Calculations on triclinic SbSiSe in P1̄ with r2SCAN+rVV10 yield an aa component of the lattice thermal conductivity tensor at 300 K (BTE with r2SCAN force constants) of 3.04 W/m·K, a lattice thermal cond. κ_latt ∥ b (T = 300 K, r2SCAN, Boltzmann eq.) of 9.60 W/m·K, a r2SCAN BTE lattice thermal conductivity along c at 300 K of 2.09 W/m·K, a phonon mean-free-path at a normalised accumulated thermal conductivity of 0.5 at 300 K (Peierls–Boltzmann equation, r²SCAN) of 37.5 nm, an average LTC at 300 K excluding isotope scattering, from r2SCAN Boltzmann transport calculations of 4.66 W/m·K and a four-phonon (4ph) share of scattering among the phonons responsible for heat transport at 300 K from the Peierls–Boltzmann equation in r2SCAN of 11.8 %.